[r²SCAN] claudetite II (diarsenic trioxide): E_f = -1.26 eV per atom [experimental value: formation enthalpy = -654.8 kJ/mol (monoclinic (claudetite), 298 K)]
[r2SCAN+rVV10] orthorhombic PtF4 (platinum(IV) fluoride) (space group Fdd2): net magnetic moment μ = 0.00 μB per atom
[HSE06+D3] monoclinic MgSbO2Cl (space group P21/m): net magnetic moment μ = 0.00 μB per atom
[r2SCAN+D4] CdI2-type GeI2 (space group P-3m1): electron effective mass = 0.36 m_0
[PBEsol] cubic InCdMgLi (space group F-43m): cell volume per atom = 20.1 Å3/atom
[r2SCAN+rVV10] La3Pt3Bi4 (space group I-43d): volumetric mass density = 11.60 g cm⁻³, energy relative to competing phases = 7 meV/atom, cohesive energy of the solid = 5.15 eV per atom, DOS at E_F = 0.76 per eV per atom
[r2SCAN+rVV10] orthorhombic In3NaSe3 (space group Pnnm): net magnetic moment μ = 0.00 μB per atom
[PBEsol] tetragonal CuPt (space group P4/mmm): intrinsic resistivity at 300 K = 6.8 micro-ohm cm
[r²SCAN] orthorhombic Nb2Zr3Ge3B (space group Cmcm): E_f = -0.76 eV per atom
[r²SCAN] tetragonal Pd2BaSi2 (space group I4/mmm): cell volume per atom = 21.7 Å3/atom
[r²SCAN] Li2CaSnS4 (space group I-42m): bulk modulus B_0 = 36 GPa
[r2SCAN+rVV10] orthorhombic Cd3I5Br (space group Pmmn): lowest optical phonon frequency at Γ = 4 1/cm, highest zone-centre vibrational frequency including the LO shift = 182 1/cm